Calculated properties

Crystal  Space group  Method  Long-time d-shell moment in the paramagnet (maximum over sites) [μ_B]  Instantaneous d-shell moment (maximum over sites) [μ_B]
MnRh2Ga  Fm-3m  PBEsol+DMFT  3.891  4.009